DFT results

| Compound | Case | Method | Remark | Thermodynamically stable charge state with EF at the 4H-SiC valence band maximum [e] | Equilibrium defect charge with EF aligned to the bottom of the conduction band of 4H-SiC [e] |
|---|---|---|---|---|---|
| interstitial H near the interface of SiO2 on the polar faces of 4H-SiC (model 3) | 3.1 Å into the amorphous SiO2 from interface 1, the Si face, (0001), of 4H-SiC against SiO2, bonded to 1 O at charge +1, bonded to 1 Si at charge -1 | r2SCAN | one site in one model; shallow levels aren't counted; its depth differs with its charge | 1 | -1 |
| Si vacancy near the Al₂O₃/4H-SiC(0001) interface | 5.9 Å into 4H-SiC from interface 1 (Si face, (0001), 4H-SiC/Al₂O₃), site bonded to 4 C | TASK | one site in one model; shallow levels aren't counted; the defect moves or rebonds away from this site | 2 | -4 |